Compound; Case; Functional; Remark; Result
insertion reaction Ta(CH₃)₃Cl₂ + SiF₂ → Ta(SiF₂CH₃)(CH₃)₂Cl₂ in the gas phase; -; ωB97X-D3(BJ); -; "reaction entropy ΔSr (298 K, 1 bar) -163.1 J/(mol K); zero-point vibrational energy contribution to the heat of reaction 9.4 kJ mol⁻¹"
bare Au(111) surface; ordered monolayer of the amine C10H6F17N (R-NH2 → RNH2*, R = 1H,1H,2H,2H-perfluorodecyl), surface density 2.75 molecules per nm², 1 in each cell; rev-vdW-DF2; "this kind of calculation missed its lab check; without the herringbone reconstruction"; z_max(molecules) − z_max(uncoated surface), excluding H atoms 11.4 angstrom
a-In-Ga-O (cation ratio In:Ga = 1:2); Ga atom (bonded to 4 O at 1.79 to 1.90 Å), pristine, quenched model 6; r²SCAN; "such values missed their lab check; a learned potential made the glass; the sign means little, as η is near 1"; "⁷¹Ga quadrupole coupling C_Q (eQV_zz/h) -27.9 MHz; asymmetry ηQ of the quadrupole coupling tensor 0.92"
monoclinic zirconium oxide; Cl_O–Si_Zr pair, defect charge 0, S = 1/2, O position (3 × Zr, d_avg = 2.09 Å), ~C1 point symmetry; r²SCAN on HSE06 geometries; this charge is never the stable one; "summed spin population Σρ(Cl) 0.01 electrons; summed spin population Σρ(O) 0.29 electrons; summed spin population Σρ(Si) 0.00 electrons; summed spin population Σρ(Zr) 0.70 electrons"
Co atom inserted into amorphous GeO₂; EF = (E_VBM + E_CBM)/2; r²SCAN+rVV10 on r²SCAN geometries; "not checked against measurements; a learned potential made the glass"; lowest-energy charge state 2 e
extra Rh atom in amorphous SiOₓ with x = 1.5; defect charge +3, EF at mid-gap, mean over cells (lowest-energy site in each); HSE06 on r²SCAN geometries; "not checked against measurements; the glass is a bond-switching model; the glass settled further in some cells"; insertion energy relative to an isolated Rh atom 2.26 eV
α-cristobalite SiO2(101) with 4.9 single silanols per nm²; "band of the Si-O stretch of OH bonded to Si (mixed with the motion of the slab's own bonds; bend of OH bonded to Hf and Si; 5 modes per cell) at the reacting site after the step O-H* + Hf(OMe)4 → O-Hf(OMe)3* + MeOH, 1.6 nm² cell"; rev-vdW-DF2; the product may have lower forms; average interatomic distance in the bonds that stretch 1.630 angstrom
AlN(10-10) surface with each top-layer Al capped by one NH₂ and each top-layer N by one H; "band of the Al-N stretch of NH2 bonded to Al and Hf (mixed with the antisymmetric Al-N stretch of NH bonded to three Al; one mode per cell) at the reacting site after the step N-H* + HfCl4 → N-HfCl3* + HCl, cell covering 0.9 square nanometres"; HSE06-D3(BJ); "not checked against measurements; this method's intensities are noisy here, and weak ones by twofold or more; the product may have lower forms"; IIR per cell (E ⊥ surface) 8.7 km/mol